Task: estimate the HSE03 result for the (010) surface of R-Nb2O5 (space group C2/m) (9.6 Å film).
Answer: electron affinity 3.77 eV
As measured, Nb2O5 (phase not stated) has an electron affinity of 4.25 eV.

Q: What does PBEsol give for the (100) surface of Cs2UO4 (space group I4/mmm) (6.6 Å film)?
A: The electron affinity is 2.60 eV.

Q: What does PBEsol give for the Cd$_2$Zn$_3$STe$_4$ (11$\bar{2}$0) surface (space group No. 160) (4.3 Å film)?
A: The electron affinity is 3.24 eV.

Task: estimate the TPSS result for the SiGe (100) surface (space group No. 5) (7.9 Å film, hydrogen-capped).
Answer: electron affinity 3.25 eV

Q: What does HISS give for the Sr$_4$SbBr$_5$ (010) surface (space group No. 12) (4.6 Å film)?
A: The electron affinity is 2.35 eV.

Q: What does TM give for the In$_5$PAs$_3$Sb (010) surface (space group No. 44) (8.7 Å film)?
A: The electron affinity is 3.92 eV.

Task: estimate the HSE06 result for the (11-20) surface of CeTi2O6 (space group P-31m) (5.1 Å film).
Answer: electron affinity 4.35 eV

Task: estimate the HSE06+D3(BJ) result for a 2D form of Ti$_2$TeSe$_6$ (space group No. 12) (3 layers).
Answer: electron affinity 4.98 eV

Task: estimate the PBEsol result for the TaN (110) surface (space group No. 109) (17.4 Å film).
Answer: electron affinity 2.81 eV

Task: estimate the LAK result for a (0001) film of Gd2O3 (about 12 Å thick, with S for the outermost O).
Answer: electron affinity 5.20 eV

Task: estimate the LDA result for the PbCO$_2$Cl (110) surface (space group No. 12) (4.1 Å film).
Answer: electron affinity 4.01 eV

Task: estimate the HSE06 result for the CaAuSb (10$\bar{1}$0) surface (space group No. 186) (8.1 Å film).
Answer: electron affinity 3.60 eV

Q: What does r2SCAN give for the Pb$_2$Sn$_2$S$_3$Se (10$\bar{1}$0) surface (space group No. 166) (3.6 Å film)?
A: The electron affinity is 3.95 eV.

Q: What does HSE03 give for a sheet of BiIn2SbTe6 (remark: doubtful)?
A: The electron affinity is 4.65 eV.

Q: What does HLE17 give for the Cs$_2$PdSb$_2$ (010) surface (space group No. 63) (7.5 Å film)?
A: The electron affinity is 1.82 eV.

Task: estimate the LDA result for a film with its surfaces parallel to the (10$\bar{1}$0) planes of CsBr (about 13 Å thick, with Tl for the outermost Cs).
Answer: electron affinity 2.42 eV